Calculated properties

| formula | symmetry | functional | result |
|---|---|---|---|
| MoBa<sub>2</sub>O<sub>4</sub> | I4/mmm | r2SCAN meta-GGA | energy of formation -2.7 eV per atom |
| Zn<sub>3</sub>BO<sub>3</sub>As | R3c | HSE06 hybrid DFT | theoretical least direct gap 2.58 eV |